{"formula": "Ca4Pt", "sg": "P4/nbm", "xc": "r²SCAN", "calculated E_gap [eV]": 0.0}
{"formula": "Hf2MnHg2", "sg": "I4/mmm", "xc": "r²SCAN", "atomic volume [A^3/atom]": 19}
{"formula": "(100) BaSn2O5 surface", "sg": "C2/c", "xc": "HSE06, as a correction to r2SCAN", "ionisation energy (IE) of the most stable crystal face calculated with HSE06 [eV]": 4.58, "electron affinity χ calculated with HSE06 [eV]": 1.44}
{"formula": "Sc3TaFe8", "sg": "P-4m2", "xc": "r²SCAN", "mean formation energy of a set of vacancies [eV]": 3.10}
{"formula": "Ta3Se2", "sg": "I4/mmm", "xc": "r2SCAN+D4", "atomic volume [A^3/atom]": 20}
{"formula": "Rb3MnRh2Sn5O16", "sg": "P-1", "xc": "HSE", "calculated minimum direct energy gap [eV]": 2.88}
{"formula": "(112) SrNd2Ga2O7 surface", "sg": "P42/mnm", "xc": "r²SCAN", "γ_surf [J/m^2]": 1.4}
{"formula": "Mg13NbV6F40", "sg": "Pmmm", "xc": "r2SCAN+U", "calculated E_gap [eV]": 1.5}
{"formula": "Dy5Lu3Os2Al2", "sg": "F-43m", "xc": "r²SCAN", "remark": "4f moments left out", "net spin moment [μ_B/atom]": 0.0}
{"formula": "CsCu3O4", "sg": "P4/mmm", "xc": "r2SCAN+U+rVV10", "G [GPa]": 26, "Young's modulus of elasticity [GPa]": 66}
{"formula": "V3Cu4", "sg": "I4/mmm", "case": "(105) surface", "xc": "r²SCAN", "γ_surf [J/m^2]": 2.1}
{"formula": "Fe11Si5", "sg": "Pm-3m", "xc": "r²SCAN", "formation energy [eV atom⁻¹]": -0.2}